## TiHfO₄ in Pc, no. 7, -2.4% biaxial strain in the (001) plane, other dimensions held
PBEsol results
lowest Γ-point phonon frequency excluding acoustic modes (imaginary reported as negative): 133.3 cm⁻¹

## ZrMoGeSi3 in Amm2, -2.25% uniaxial strain along [100]
LDA results
computed band gap: 0.00 eV

## Pt₂STe, sheet
PBEsol results
mean density of states in a window of roughly ±0.2 eV centred on EF: 0.556 states/eV per atom

## Nb₂MgSe₆ in P4₂/mnm, no. 136
PBE results
unit cell dimension a: 6.347 angstrom
unit-cell parameter c: 11.08 angstrom
ρ_calc: 5.089 g cm⁻³
average nearest-neighbour interatomic distance: 2.548 angstrom